Computed values

r²SCAN+rVV10 gives bis(ethylcyclopentadienyl)ruthenium adsorbed on a full inhibitor layer of butylsilane (bound by SiH3(nBu) → SiC4H10* + H2; 6.3 per nm²) on clean (0001) facet of Ru (A = 1.57 nm² per cell) (remark: not checked against measurements; the reference layer relaxed to a lower form) an adsorption energy for molecular (undissociated) adsorption, negative if favorable of -0.69 eV.
optB88-vdW//r²SCAN+rVV10 predicts that tris(acetylacetonato)iridium adsorbed on bare TiN(100) slab (A = 1.78 nm² per cell) (remark: not checked against measurements; the adsorbed molecule has a nearly broken bond) has an adsorption energy for molecular (undissociated) adsorption, negative if favorable of -3.55 eV.
r²SCAN+rVV10 predicts that tetrakis(dimethylamido)zirconium adsorbed on a full inhibitor layer of aniline (bound by aniline → C6H6N* + ½ H2; 2.7 per nm²) on clean (110) facet of W (A = 1.48 nm² per cell) (remark: not checked against measurements) has an adsorption energy for molecular (undissociated) adsorption, negative if favorable of -1.01 eV.
rev-vdW-DF2//r²SCAN+rVV10 gives tricarbonyl(trimethylenemethane)ruthenium adsorbed on a full inhibitor layer of aniline (bound by aniline → C6H6N* + ½ H2; 3.9 per nm²), less one molecule per cell, on bare Cu(100) (1.01 nm² cell) (remark: not checked against measurements) an adsorption energy for molecular (undissociated) adsorption, negative if favorable of -0.58 eV.
r²SCAN+rVV10 predicts that bis(ethylbenzene)molybdenum adsorbed on α-cristobalite SiO2(101) with 4.9 single silanols per nm² (1.63 nm² cell) (remark: not checked against measurements) has an adsorption energy for molecular (undissociated) adsorption, negative if favorable of -1.02 eV.
r²SCAN+rVV10 gives tricarbonyl(2,3-dimethylbutadiene)ruthenium adsorbed on m-HfO$_2$($\bar{1}$11) with surface hydroxyls present as bridging OH (2.3 nm⁻²) and terminal OH (2.3 nm⁻²) (A = 1.31 nm² per cell) (remark: not checked against measurements) an adsorption energy for molecular (undissociated) adsorption, negative if favorable of -1.13 eV.
optB88-vdW//r²SCAN+rVV10 predicts that tricarbonyl(trimethylenemethane)ruthenium adsorbed on a full inhibitor layer of ethanol (bound by EtOH + OH* → C2H5O* + H2O; 3.4 per nm²) on amorphous MoO3 with 4.1 OH per nm² (a model of molybdenum's native oxide) (1.46 nm² cell) (remark: not checked against measurements; one patch of a glass that a learned potential made) has an adsorption energy for molecular (undissociated) adsorption, negative if favorable of -0.95 eV.
optB88-vdW//r²SCAN+rVV10 gives MoCl5 adsorbed on a full inhibitor layer of trimethoxy(phenyl)silane (bound by SiPh(OMe)3 + H* → SiC8H11O2* + CH4O; 1.8 per nm²), less one molecule per cell, on amorphous Al2O3 with 7.2 OH per nm² (1.11 nm² cell) (remark: not checked against measurements; one patch of a glass that a learned potential made; the slab has a lower form) an adsorption energy for molecular (undissociated) adsorption, negative if favorable of -1.73 eV.